DFT results

Task: estimate the PBEsol result for monoclinic CuScW₂O₈ (copper scandium tungsten oxide) (space group P2).
Answer: formation energy from the elements -2.29 eV/atom

Task: estimate the PET-OMAD-S (machine-learned potential) result for Hg4SeTe3 (space group R-3m).
Answer: formation energy from the elements -0.07 eV/atom

Task: estimate the PBEsol result for rhombohedral Pt-Cu-Al compound Pt₃Cu₃Al₂ (space group R-3m).
Answer: formation energy from the elements -0.50 eV/atom

Q: What does PET-OMat-S (machine-learned potential) give for tetragonal Ga₃Ge₂ (gallium germanide) (space group P4/mbm) (remark: doubtful: it relaxed to a cell whose proportions differ from the given one's by over 8%)?
A: The formation energy from the elements is 0.15 eV/atom.

Q: What does r2SCAN+rVV10 give for AlBNSb (space group Cm)?
A: The formation energy from the elements is -0.21 eV/atom.

Q: What does LDA give for hexagonal WReTe₄ (tungsten rhenium telluride) (space group P-6m2) (remark: doubtful: it includes the strain energy of another functional's geometry)?
A: The formation energy from the elements is 0.13 eV/atom.

Task: estimate the LDA result for tetragonal SrNiSnH (strontium nickel tin hydride) (space group P4/nmm).
Answer: formation energy from the elements -0.52 eV/atom

Q: What does PBE give for SnSiC2 (space group P3m1) (P3m1 order with 12% unlike pairs)?
A: The formation energy from the elements is 0.43 eV/atom.

Task: estimate the LAK result for Sr2HfSnO6 (space group P4/mmm) (remark: doubtful: it includes the strain energy of another functional's geometry).
Answer: formation energy from the elements -3.14 eV/atom

Task: estimate the optB88-vdW result for tetragonal Si₂CGe (space group P-4m2).
Answer: formation energy from the elements 0.34 eV/atom

Task: estimate the PBE result for tetragonal NdCo₁₀Si₂ (neodymium cobalt silicide) (space group P4/nmm).
Answer: formation energy from the elements -0.24 eV/atom

Task: estimate the SCAN result for trigonal AlBNP (space group P3m1).
Answer: formation energy from the elements -0.92 eV/atom

Task: estimate the PBEsol result for TaNbO5 (space group Pmmm).
Answer: formation energy from the elements -2.80 eV/atom

Q: What does SCAN give for tetragonal Ni-Mo compound NiMo (space group P4/mmm) (remark: doubtful: it includes the strain energy of another functional's geometry)?
A: The formation energy from the elements is 0.05 eV/atom.

Task: estimate the LDA result for rhombohedral Sc₂AlGaO₆ (scandium aluminum gallium oxide) (space group R3) (remark: doubtful: it includes the strain energy of another functional's geometry).
Answer: formation energy from the elements -3.32 eV/atom

Task: estimate the PBEsol result for MgHgTe2 (space group Imma).
Answer: formation energy from the elements -0.40 eV/atom

Task: estimate the PBEsol result for In2GaSbAs2 (space group Cm).
Answer: formation energy from the elements -0.16 eV/atom

Task: estimate the MACE-MPA-0 (machine-learned potential) result for CeTi2Si2Sb (space group P4mm).
Answer: formation energy from the elements -0.43 eV/atom

Q: What does PET-OMat-S (machine-learned potential) give for hexagonal iron arsenide (FeAs) (space group P6₃/mmc) (started as wurtzite) (remark: not the ground state)?
A: The formation energy from the elements is 0.19 eV/atom.
In the lab, FeAs (westerveldite, Pnma) shows a formation enthalpy of -43.51 kJ/mol (298.15 K).

Task: estimate the PET-OMat-S (machine-learned potential) result for TiNbVN3 (space group Imm2).
Answer: formation energy from the elements -1.23 eV/atom

Task: estimate the r2SCAN+rVV10 result for trigonal SiGe₂C (space group P3m1).
Answer: formation energy from the elements 0.64 eV/atom

Q: What does PBE+U give for Ca2FeGe2O7 (space group P-421m)?
A: The formation energy from the elements is -2.50 eV/atom.

Task: estimate the LDA result for Ni2InSb (space group P21) (remark: doubtful: it includes the strain energy of another functional's geometry).
Answer: formation energy from the elements -0.03 eV/atom

Task: estimate the LDA result for hexagonal TaNb₄P₅ (tantalum niobium phosphide) (space group P-6m2) (remark: doubtful: it includes the strain energy of another functional's geometry).
Answer: formation energy from the elements -1.10 eV/atom